Computed values

Ti₃Ge (No. 139), Al_Ge, 1 in 9 by DFT-PBEsol -> energy of substitution 0.72 eV
Hf₆Zr₂Mn (No. 189), Ti_Zr, 1 in 6 by DFT-PBEsol -> energy of substitution -0.11 eV